Calculated properties

| Compound | Space group | Functional | Result |
|---|---|---|---|
| Sr3CaHg4O8 | Pm | r²SCAN | cell volume per atom 15.5 Å3/atom |
| C16H12N8Se2 | P-1 | SCAN0 | computed energy band gap 3.73 eV |